compound  symmetry  case  functional  remark  magnetization M [μB per atom]  lab value
β-manganese dioxide  -  biaxial ε_∥ = +0.75%, (001) plane  TASK  -  0.00  -
cubic Fe₇Co  Fm-3m  -  PBEsol+SOC  -  2.47  -
FeCu3Ni3  I4mm  -  SCAN+rVV10  -  0.58  -
rhombohedral Co₂Cu₂Ni₃  R3m  same cell size and shape as Co₂Pd₂Ni₃  DFT-PBEsol  -  0.74  -
InCr4NiSe8  F-43m  -  HSE12  doubtful  0.78  -
monoclinic MnRh₂SeO₈  P2/m  -  DFT-HSE06  -  0.25  -
Ca2Co2Cu  Immm  spins up-up-down  DFT-HSE06  doubtful: the run may have ended in a false, metastable or unconverged electronic or spin state  0.20  -
Y2Ru2O7  Fd-3m  -1% uniaxial strain along [001]  DFT-PBEsol  -  0.07  -
cubic Fe (iron)  Fm-3m  up-up-down-down magnetic structure  MS-B86bl  -  0.00  Fe (α, bcc): saturation moment per atom 2.2 μB (low temperature)
monoclinic MnPtO₄  C2/m  -  LAK  -  0.50  -
hexagonal CsNiBr₃ (cesium nickel bromide)  P6₃/mmc  -  DFT-PBEsol  -  0.40  -
Cr2TiNbN4  P2/m  spins 120° spiral  DFT-PBEsol  -  0.00  -
trigonal CoAg  P3m1  same cell size and shape as CoCu  DFT-PBEsol  -  0.74  -
cubic CrAl  Pm-3m  -  DFT (LDA)  -  0.00  -
layered perovskite potassium tetrafluoronickelate(II)  -  -  MS0  not the ground state; doubtful: the run may have ended in a false, metastable or unconverged electronic or spin state  0.10  -
trigonal Fe₂In₃  P-3m1  -  PBEsol+SOC  -  0.85  -
tetragonal Mn₃CoNi₄  P4/mmm  biaxial ε_∥ = -1.5%, (001) plane  DFT-PBEsol  -  0.88  -
cubic LuFe₂  Fd-3m  -  WC  -  0.92  saturation moment per atom 0.99 μB (C15)
orthorhombic Co₅B₂  Cmmm  -  DFT-PBEsol  -  0.67  -
Ni7Ag2  P-62m  -  DFT-HSE06  doubtful: the cell isn't fully relaxed  0.76  -
rhombohedral CaReF₆  R-3m  -  AM05  -  0.38  -
cubic TaCo₂  Fd-3m  biaxial ε_∥ = +1.5%, (001) plane  PBEsol+SOC  -  0.20  -
trigonal CoRuAl  P3m1  -  DFT-HSE06  -  0.89  -
Li2BaCrO4  I-42m  spins up-down-up-down  DFT-HSE06  -  0.00  -